First-principles data

* amorphous phase of In-Ga-Zn-O with 2:1:1 cation stoichiometry, Ga atom (bonded to 6 O; 3.88 Å from the defect) at an O vacancy (charge +2; the missing O was bonded to 2 Ga and 1 Zn; nearest metals Zn at 2.0 Å, Ga at 2.2 Å, Ga at 2.3 Å, Ga at 2.5 Å and Ga at 3.3 Å): LAK on r2SCAN geometries (remark: such values missed their lab check; a learned potential made the glass) quadrupole coupling C_Q of ⁷¹Ga -25.7 MHz
* Rh2Si (Pnma), Si on Rh's site, site of multiplicity 4 and symmetry .m., lowest such form found: r2SCAN + dilute-defect thermodynamics (remark: not checked against measurements) effective (Arrhenius) formation energy at 300 °C (stoichiometric crystal) 2.72 eV, effective (Arrhenius) formation energy at 300 °C (0.2 at.% excess Rh) 4.14 eV, effective (Arrhenius) formation energy at 300 °C (0.2 at.% excess Si) -0.01 eV
* gaseous HfHCl, name: chlorohydridohafnium: r2SCAN-D4//ωB97X-D3(BJ) electronic energy of the triplet relative to the singlet 0.14 eV
* bcc Mo(110) / AlNi-terminated Cmmm Ni5Al3(001) junction, bottom layer first, 14 lower to 4 upper surface cells, strain at most 2.4%, close-packed rows parallel: r2SCAN + Landauer transport (remark: this method missed its lab check on sharp joins of pure metals; an idealized interface; it has moments that may be an artifact) specific resistance 2.14 fΩ m², mean electron reflection probability (incident from the lower Mo) 74.5 %, mean electron reflection probability (incident from the upper Ni5Al3) 52.7 %, Landauer conductance per area 0.2968 ×10¹⁵ S/m²
* atomic fluorine on an amorphous Ta2O5 surface with 4.7 OH groups per nm², adsorbate surface density 0.79 × 10¹⁸ m⁻²: r2SCAN+rVV10 (remark: one small patch, and a learned potential made the glass; the surface is metastable, as it has a lower form) net Bader charge on the adsorbate -0.70 e, vacuum level shift on adsorption 0.55 eV, magnitude of the adsorbate's Hirshfeld spin moment 0.00 μB
* titanium diboride (P6/mmm), one O atom captured by the Ti monovacancy: r2SCAN+rVV10 on rescaled r2SCAN geometries (remark: not checked against measurements) log10 of the vacancies per host atom needed to trap half of the O (100 °C) -28.5, log10 of the vacancies per host atom needed to trap half of the O (400 °C) -16.3, log10 of the vacancies per host atom needed to trap half of the O (800 °C) -10.7
* the aqueous reaction H2O2 + Sn(OH)3(OIn(OH)2(H2O)) → In(OH)2(OOH)(H2O) + Sn(OH)4, undissociated molecules at 1 mol/L in pure water, no explicit solvent: PBE0-D3(BJ)/SMD//B3LYP-D4 (remark: checked against only a few measurements) Gibbs energy of reaction at 25 °C 13.7 kJ/mol
* magnesia, oxygen–magnesium divacancy (Vac_O–Vac_Mg), charge -1, spin 1/2, about C4v symmetry, nucleus: O with 5 Mg at 1.99 to 2.06 Å, 4.81 Å from the atom with the most spin, mean of 4 alike: DFT-HSE06 net p spin on the atom (in its PAW sphere) 0.007 electrons
* β-phase Si3N4(0001) with 6.0 OH and 6.0 NH per square nanometre and HfCl4 adsorbed on it, 0.67 intact molecules per nm²: r2SCAN+rVV10 (remark: the surface is metastable, as it has a lower form; a bond of the surface opens) deformation energy of the surface 1.96 eV, deformation energy of the adsorbate 1.89 eV, interaction energy of the deformed adsorbate and surface -5.31 eV, nonlocal dispersion term of the adsorption energy -0.43 eV, zero-point energy change on adsorption 0.02 eV, highest harmonic wavenumber of the adsorbate 406 cm-1
* amorphous SiO2 film surface with an areal OH density of 4.1/nm², reaction O-H* + RuO4 → O-RuO3(OH)* at a full inhibitor layer of pivalic acid (bound by tBuCOOH + OH* → C5H9O2* + H2O; 2.8 per nm²), less one molecule per cell,, surface cell area 1.45 nm², p = 10 Pa: transition-state theory on optB88-vdW//r2SCAN+rVV10 (remark: not checked against measurements; one patch of a glass that a learned potential made; the product can fall back, so it assumes a further step that takes 1 s; the slab has a lower form; with estimated vibrations) log10 of the net rate per site in s⁻¹, ignoring competing reactions (150 °C) -19.2, log10 of the net rate per site in s⁻¹, ignoring competing reactions (250 °C) -17.9, log10 of the net rate per site in s⁻¹, ignoring competing reactions (350 °C) -16.9
* EtSH adsorbed on Si(100)-(2×1), with one OH and one H on each dimer, and every OH on the same side of the row, coverage 0.85 per nm², intact: r2SCAN+rVV10 deformation energy of the surface 0.07 eV, deformation energy of the adsorbate 0.01 eV, interaction energy of the deformed adsorbate and surface -0.64 eV, nonlocal dispersion term of the adsorption energy -0.21 eV
* amorphous InGaZnO4 of low density (5.24 g/cm³), H atom (neighbours Ga at 1.62 Å (which has 3 O), Zn at 1.73 Å (3 O); nearest O at 2.69 and 2.69 Å) at an O vacancy holding one H (charge +1; as H on metal; the missing O was bonded to 1 In, 1 Ga and 1 Zn; nearest metals Ga at 1.6 Å, Zn at 2.1 Å, In at 2.5 Å, Zn at 3.0 Å and In at 3.6 Å): DFT-r2SCAN (remark: such values missed their lab check, which had only other elements; a learned potential made the glass) quadrupole coupling C_Q of ²H 0.083 MHz, field-gradient asymmetry η 0.22